| crystal | system | functional | remark | result |
|---|---|---|---|---|
| amorphous In-Zn oxide (In:Zn = 1:5) | Zn atom (bonded to 3 O; 1.66 Å from the defect) at an O vacancy (charge 0; the missing O was bonded to 1 In and 4 Zn; nearest metals Zn at 1.7 Å, Zn at 1.7 Å, In at 2.3 Å, Zn at 2.3 Å and Zn at 2.4 Å) | r2SCAN meta-GGA | not checked against measurements; a learned potential made the glass; it may ionize in a larger cell; with the core hole its sign may differ | initial-state ΔBE(Zn 1s) vs. the Zn mean in the defect-free film 0.86 eV; Zn 1s binding energy shift in the initial-state approximation, relative to the same atom without the defect -0.17 eV |
| hydrolytic cleavage of the silicon–oxygen bond of the SiO₂ model compound Si(OH)F₂-OSi(OH)₃ facilitated by aqueous H₃PO₄ | 3 further explicit waters, etchant at 1 mol/L, associative path | r2SCAN-D4/SMD//B3LYP-D4 | this method missed its lab check; the change with temperature is unreliable | decadic logarithm of the Eyring–Polanyi rate per bond in s⁻¹ at 80 °C with etchant at 1 mol dm⁻³ 4.2; decadic logarithm of the Eyring–Polanyi rate per bond in s⁻¹ at 160 °C with etchant at 1 mol dm⁻³ 3.5 |
| gaseous SiMeCl3 | name: trichloro(methyl)silane | B2GP-PLYP-D3(BJ)//ωB97X-D3(BJ) | - | adiabatic electron affinity EA_ad 0.22 eV |
| formation of the CrOF₂⁺/O⁻ ion pair in electron collisions with free CrO₂F₂ molecules | - | PBE0-D3(BJ)//ωB97X-D3(BJ) | not checked against measurements; the double hybrid and the other functionals disagree | reaction threshold energy from thermochemistry at 0 K 13.51 eV |
| zinc blende GaN with Zn on 12.5% of the cation sites and Ti on 12.5% of the cation sites | stress-free, one quasi-random Ga36Zn6Ti6N48 cell | HSE06 on r2SCAN+rVV10 geometries | not checked against measurements | VBM relative to wurtzite, aligned at the anions -0.27 eV; conduction band edge position relative to the wurtzite conduction band edge, aligned at the anions 0.29 eV |
| isolated Au adatom on clean Ta-terminated θ-TaN(0001) | unreacted with the surface | GGA-PBEsol | the same calculation in r2SCAN+rVV10 missed its lab check | −E_ads, relative to the free atom (positive for stable adsorption) 4.61 eV |
| an isolated pair of neutral N and Ca atoms | lowest electronic state found, spin-unrestricted | scalar-relativistic r2SCAN | - | S² expectation value at an internuclear distance of 1.5 Å 0.76; S² expectation value at an internuclear distance of 1.6 Å 0.76; S² expectation value at an internuclear distance of 1.8 Å 0.76 |
| sulfur at the coincidence-lattice interface of rhodium (111) with the aluminum-terminated (0001) face of α-phase Al₂O₃ | one solute atom per 0.75 nm², matched at 3:1 surface cells, rotated by 30°, Al2O3 strained by -2.2% and -2.2% | RPBE | not checked against measurements; an idealized interface, with no sites tried inside the Al2O3; the cell's two interfaces act on each other across the thin layer | segregation energy at the most stable site, relative to a substitutional site in bulk Rh (negative = favorable segregation) -1.13 eV |
| CH₃CH(CH₂)CH₃/θ-CuAl₂(001), Al-terminated surface | 1.46 nm² cell | rev-vdW-DF2 | the surface itself rearranges; at best metastable in rev-vdW-DF2; may be far too high, as forms that rebuild the surface were set aside | WF at 6.2 per nm² 3.89 eV; average Bader charge per adsorbate at a coverage of 6.2 nm⁻² -0.72 e |
| gaseous Ir(MeCp)(cod) | cod: 1,5-cyclooctadiene | PBE0-D3(BJ) | - | dipole moment (magnitude) 1.29 D; highest occupied molecular orbital energy -5.58 eV; computed energy gap between the HOMO and LUMO 5.38 eV; ZPVE 775.9 kJ/mol; standard molar entropy at 298 K 486 J/(mol K) |
| SiH₂F–GeH₃ + H2O (aqueous Si–Ge cleavage, SiGe cluster model) | 3 further explicit waters, in pure water, associative path | ωB97M-V/SMD//B3LYP-D4 | this method missed its lab check | free energy of the pre-reaction complex with respect to the isolated reactants at 25 °C 19.7 kJ/mol; free energy of intermediate 1 (adduct) at 25 °C with respect to the separated reactants 68.2 kJ/mol; ΔG‡(TS2) with respect to the separated reactants for Si–Ge bond scission at 25 °C 70.1 kJ/mol; relative Gibbs energy ΔG of INT2 (bond cleaved, incoming group bound to the central atom, 25 °C, separated reactants as zero) 57.0 kJ/mol; G_rel of the 3rd TS (2 H transfers, T = 25 °C, separated reactants as reference) 58.4 kJ/mol; relative Gibbs energy of the post-reaction complex (25 °C, separated reactants as zero) -78.8 kJ/mol |
| gas-phase atomization of CaCl to Ca + Cl | - | PBE0-D3(BJ)//ωB97X-D3(BJ) | not checked against measurements | bond dissociation energy D_0 4.29 eV |
| SiMe3F adsorbed on Ir(111), with a quarter layer of O in fcc hollows (2×2) | coverage 0.98 per nm², intact | rev-vdW-DF2 | not checked against measurements | binding energy to the surface (negative if bound) -0.52 eV |
| monoclinic ZrO₂ | tungsten replacing zirconium, net spin 0 μB at charge +2 and 1 μB at charge +1 | r2SCAN meta-GGA | such energies were too low in their lab check | photon energy of vertical emission on electron capture at charge +2, if radiative 0.96 eV; vertical photoionisation energy for electron release from charge state +1 2.59 eV |
| amorphous Si₃₆F₈O₆₈ representing fluorosilicate glass (SiOF) with 7 at.% F | reaction Si-F + H2O → Si-OH + HF of one molecule with one Si-F bond, at one 1.59 Å bond picked for a low transition state, with the attacked Si bonded to 1 F and 3 O, and the leaving F to 1 Si, before the molecule comes | r2SCAN+rVV10 | the glass is a bond-switching model | Bader charge on Si at the site of attack 3.28 e; Bader charge on the leaving F atom -0.85 e |
| gas-phase dissociative ionization e⁻ + GaMe2(NEtMe) → GaMe2⁺ + NEtMe + 2 e⁻ | - | PBE0-D3(BJ)//ωB97X-D3(BJ) | not checked against measurements | reaction threshold energy from thermochemistry at 0 K 9.14 eV |